Compound  Space group  Method  Remark  Result
Ti₆C₅  C2/m, monoclinic  r2SCAN+rVV10  -  elongation of the Wulff shape 1.01; flatness of the minimum-surface-energy crystal shape 1.01; surface area fraction of the dominant form on the equilibrium crystal shape 62 %; Wulff-averaged surface energy 2.31 J/m^2; formation energy of a 5 nm nanoparticle -0.778 eV atom⁻¹; Wulff crystal sphericity 0.83
Sc₂CO  R3̄m, rhombohedral  DFT (r2SCAN)  -  elongation of the Wulff shape 1; flatness of the minimum-surface-energy crystal shape 1.015; surface area fraction of the dominant form on the equilibrium crystal shape 96 %; Wulff-averaged surface energy 1.30 J/m^2; formation energy of a 5 nm nanoparticle -1.983 eV atom⁻¹; Wulff crystal sphericity 0.81
Zn2GeSe4  I-42m  r2SCAN+rVV10  -  elongation of the Wulff shape 1.21; flatness of the minimum-surface-energy crystal shape 1; surface area fraction of the dominant form on the equilibrium crystal shape 89 %; Wulff-averaged surface energy 0.47 J/m^2; formation energy of a 5 nm nanoparticle -0.498 eV atom⁻¹; Wulff crystal sphericity 0.88
LiCuF4  I4/mcm  r2SCAN+U  -  elongation of the Wulff shape 1.232; flatness of the minimum-surface-energy crystal shape 1; surface area fraction of the dominant form on the equilibrium crystal shape 45 %; Wulff-averaged surface energy 0.29 J/m^2; formation energy of a 5 nm nanoparticle -2.023 eV atom⁻¹; Wulff crystal sphericity 0.92
YSiO  P4/nmm, tetragonal  DFT (r2SCAN)  with most of the surface rearranged  elongation of the Wulff shape 1.37; flatness of the minimum-surface-energy crystal shape 1; surface area fraction of the dominant form on the equilibrium crystal shape 99 %; Wulff-averaged surface energy 0.56 J/m^2; formation energy of a 5 nm nanoparticle -2.126 eV atom⁻¹; Wulff crystal sphericity 0.83
KCu4(PO4)3  P-1  DFT (r2SCAN)  -  elongation of the Wulff shape 1.05; flatness of the minimum-surface-energy crystal shape 1.49; surface area fraction of the dominant form on the equilibrium crystal shape 24 %; Wulff-averaged surface energy 0.495 J/m^2; formation energy of a 5 nm nanoparticle -1.736 eV atom⁻¹; Wulff crystal sphericity 0.88
Mn₃N  P6₃22, hexagonal  DFT (r2SCAN)  -  elongation of the Wulff shape 1.07; flatness of the minimum-surface-energy crystal shape 1; surface area fraction of the dominant form on the equilibrium crystal shape 39 %; Wulff-averaged surface energy 1.55 J/m^2; formation energy of a 5 nm nanoparticle -0.193 eV atom⁻¹; Wulff crystal sphericity 0.97
Rb₂CuF₅  P4/mmm, tetragonal  DFT (r2SCAN)  -  elongation of the Wulff shape 1; flatness of the minimum-surface-energy crystal shape 1.12; surface area fraction of the dominant form on the equilibrium crystal shape 42 %; Wulff-averaged surface energy 0.282 J/m^2; formation energy of a 5 nm nanoparticle -2.403 eV atom⁻¹; Wulff crystal sphericity 0.92
LaRe₂Si₂  Imma, orthorhombic  DFT (r2SCAN)  -  elongation of the Wulff shape 1.03; flatness of the minimum-surface-energy crystal shape 1.373; surface area fraction of the dominant form on the equilibrium crystal shape 18 %; Wulff-averaged surface energy 1.88 J/m^2; formation energy of a 5 nm nanoparticle -0.311 eV atom⁻¹; Wulff crystal sphericity 0.95
GdNiO3  Pnma  DFT (r2SCAN)  -  elongation of the Wulff shape 1.05; flatness of the minimum-surface-energy crystal shape 1; surface area fraction of the dominant form on the equilibrium crystal shape 62 %; Wulff-averaged surface energy 1.437 J/m^2; formation energy of a 5 nm nanoparticle -2.337 eV atom⁻¹; Wulff crystal sphericity 0.93
Tb6C3Se2  C2/m  DFT (r2SCAN)  -  elongation of the Wulff shape 1; flatness of the minimum-surface-energy crystal shape 1.065; surface area fraction of the dominant form on the equilibrium crystal shape 59 %; Wulff-averaged surface energy 0.88 J/m^2; formation energy of a 5 nm nanoparticle -0.974 eV atom⁻¹; Wulff crystal sphericity 0.84
Si₂Te  Cmcm, orthorhombic  r2SCAN+D4  -  elongation of the Wulff shape 1.28; flatness of the minimum-surface-energy crystal shape 4.35; surface area fraction of the dominant form on the equilibrium crystal shape 73 %; Wulff-averaged surface energy 0.29 J/m^2; formation energy of a 5 nm nanoparticle 0.091 eV atom⁻¹; Wulff crystal sphericity 0.61
RbCu4Se3  P4/mmm  r2SCAN+rVV10  -  elongation of the Wulff shape 1; flatness of the minimum-surface-energy crystal shape 1.155; Wulff-averaged surface energy 0.40 J/m^2; formation energy of a 5 nm nanoparticle -0.384 eV atom⁻¹; Wulff crystal sphericity 0.90
Sc₅Sn₃  P6₃/mcm, hexagonal  r2SCAN+rVV10  -  elongation of the Wulff shape 1; flatness of the minimum-surface-energy crystal shape 1.181; surface area fraction of the dominant form on the equilibrium crystal shape 28 %; Wulff-averaged surface energy 1.46 J/m^2; formation energy of a 5 nm nanoparticle -0.520 eV atom⁻¹; Wulff crystal sphericity 0.96
Sc6Sb5Te  C2/m  DFT (r2SCAN)  -  elongation of the Wulff shape 1; flatness of the minimum-surface-energy crystal shape 1.001; Wulff-averaged surface energy 0.54 J/m^2; formation energy of a 5 nm nanoparticle -1.049 eV atom⁻¹; Wulff crystal sphericity 0.81
K₂MgNiF₆  P4/mmm, tetragonal  r2SCAN+U  -  elongation of the Wulff shape 1; flatness of the minimum-surface-energy crystal shape 1.03; Wulff-averaged surface energy 0.60 J/m^2; formation energy of a 5 nm nanoparticle -3.061 eV atom⁻¹
Hf₃FeN  Cmcm, orthorhombic  DFT (r2SCAN)  -  elongation of the Wulff shape 1.05; flatness of the minimum-surface-energy crystal shape 1.02; surface area fraction of the dominant form on the equilibrium crystal shape 29 %; Wulff-averaged surface energy 2.149 J/m^2; formation energy of a 5 nm nanoparticle -0.607 eV atom⁻¹; Wulff crystal sphericity 0.94
O3-NaScO₂  R3̄m, rhombohedral  DFT (r2SCAN)  -  elongation of the Wulff shape 1; flatness of the minimum-surface-energy crystal shape 1.02; surface area fraction of the dominant form on the equilibrium crystal shape 91 %; Wulff-averaged surface energy 0.89 J/m^2; formation energy of a 5 nm nanoparticle -3.020 eV atom⁻¹; Wulff crystal sphericity 0.83
Nb₃GaSi  Cmmm, orthorhombic  DFT (r2SCAN)  -  elongation of the Wulff shape 1.01; flatness of the minimum-surface-energy crystal shape 1; Wulff-averaged surface energy 2.373 J/m^2; formation energy of a 5 nm nanoparticle -0.306 eV atom⁻¹; Wulff crystal sphericity 0.96
Na2Mn2C12O12·2H2O  P21/c  DFT (r2SCAN)  -  elongation of the Wulff shape 1.45; flatness of the minimum-surface-energy crystal shape 1.337; surface area fraction of the dominant form on the equilibrium crystal shape 37 %; Wulff-averaged surface energy 0.37 J/m^2; formation energy of a 5 nm nanoparticle -1.051 eV atom⁻¹; Wulff crystal sphericity 0.87
Na₂HgSnS₄  I4̄, tetragonal  r2SCAN+rVV10  -  elongation of the Wulff shape 1.01; flatness of the minimum-surface-energy crystal shape 1; Wulff-averaged surface energy 0.39 J/m^2; formation energy of a 5 nm nanoparticle -0.704 eV atom⁻¹; Wulff crystal sphericity 0.91; area fraction of {001} facets in the Wulff shape 6.6 %
Na₂Hf₃Te₆  C2/m, monoclinic  r2SCAN+rVV10  -  elongation of the Wulff shape 1.08; flatness of the minimum-surface-energy crystal shape 1.21; surface area fraction of the dominant form on the equilibrium crystal shape 24 %; Wulff-averaged surface energy 0.442 J/m^2; formation energy of a 5 nm nanoparticle -0.897 eV atom⁻¹; Wulff crystal sphericity 0.90
Zr6Ga2C  P21/c  DFT (r2SCAN)  -  elongation of the Wulff shape 1.03; flatness of the minimum-surface-energy crystal shape 1.019; surface area fraction of the dominant form on the equilibrium crystal shape 32 %; Wulff-averaged surface energy 1.71 J/m^2; formation energy of a 5 nm nanoparticle -0.245 eV atom⁻¹; Wulff crystal sphericity 0.95
Sr₅Ag₂O₈  I4/mmm, tetragonal  DFT (r2SCAN)  -  elongation of the Wulff shape 1; flatness of the minimum-surface-energy crystal shape 1.53; surface area fraction of the dominant form on the equilibrium crystal shape 75 %; Wulff-averaged surface energy 0.91 J/m^2; formation energy of a 5 nm nanoparticle -2.005 eV atom⁻¹; Wulff crystal sphericity 0.887